According to PET-MAD-S 1.6 (machine-learned potential), rhombohedral Ag1 Au1 Li7 N3 (space group R3m) (remark: doubtful: the cell and its end members may not have kept one structure) has an enthalpy of mixing ΔH_mix from the R-3m end members Li7Ag2N3 and Li7Au2N3 of -3.714 meV per atom.